DFT results

We ran r2SCAN on a Zn atom (bonded to 4 O; 2.68 Å from the defect) at an O vacancy holding two H (charge +2; as one H on metal and a hydroxyl; the missing O was bonded to 2 In and 1 Zn; nearest metals In at 2.0 Å, Zn at 2.5 Å, Zn at 2.8 Å, Zn at 3.7 Å and Ga at 4.0 Å) in a-InGaZnO4 (low density, 4.75 g/cc) (remark: such values missed their lab check; a learned potential made the glass; includes a lasting rearrangement of the glass) and found that its ⁶⁷Zn C_Q is 27.7 MHz and its asymmetry parameter of the nuclear quadrupole interaction is 0.13.
We ran HSE06 on r2SCAN geometries on a Zn atom (bonded to 3 O and 1 H; to 4 O without the defect; 1.77 Å from the defect) at an O vacancy holding one H (charge +1; as H on metal; the missing O was bonded to 1 Ga and 2 Zn; nearest metals Ga at 1.8 Å, Zn at 2.0 Å, Zn at 2.5 Å, Zn at 3.5 Å and Zn at 3.7 Å) in amorphous mixed oxide of indium, gallium and zinc in the atomic proportions 1:1:2 (remark: such values missed their lab check; a learned potential made the glass) and found that its ⁶⁷Zn C_Q is -25.6 MHz.
We ran HSE06 on r2SCAN geometries on a Zn atom (bonded to 4 O; 2.52 Å from the defect) at interstitial H (charge +1; as a hydroxyl; nearest metals Zn at 2.5 Å, Zn at 2.5 Å, In at 2.8 Å, In at 2.9 Å and In at 3.1 Å) in amorphous In-Zn-O with In:Zn = 1:1 (remark: such values missed their lab check; a learned potential made the glass) and found that its ⁶⁷Zn C_Q is 25.7 MHz.
We ran r2SCAN with semicore states on a Zn atom (bonded to 4 O at 1.90 to 2.03 Å) in amorphous mixed oxide of indium, gallium and zinc in the atomic proportions 1:3:6 (sample 1, generated by quenching, no defect introduced) (remark: such values missed their lab check; a learned potential made the glass) and found that its ⁶⁷Zn C_Q is -12.9 MHz.
We ran r2SCAN on a Zn atom (bonded to 4 O at 1.94 to 2.05 Å) in amorphous In-Zn-O with In:Zn = 1:3 (sample 4, generated by quenching, no defect introduced) (remark: such values missed their lab check; a learned potential made the glass) and found that its ⁶⁷Zn C_Q is 21.7 MHz and its asymmetry parameter of the nuclear quadrupole interaction is 0.77.